SnGe (P3m1), -2% biaxial strain in the (0001) plane | r²SCAN | atomic volume 28.0 Å³ per atom